DFT results

Crystal & Space group & Case & Theory & Remark & Relaxation volume in charge state -1 with the Fermi level at the valence band maximum [Å³] & Relaxation volume of the defect with charge -1, electron chemical potential at the CBM [Å³] & Change in formation energy per unit tensile biaxial strain in the (001) plane for charge state -1 with the Fermi level at the valence band maximum [meV/%] & Rate of change of formation energy with axial tensile strain, stress applied along [100] only, charge -1, electron chemical potential at the valence band maximum [meV/%] \\
\hline
HfO2 (hafnium dioxide) & Pca21, No. 29 & (Mg_Hf + Sc_Hf) complex, minimum-energy configuration at every charge state & DD-r2SCAN & not checked against measurements & 2.4 & 0.6 & 48 & 89 \\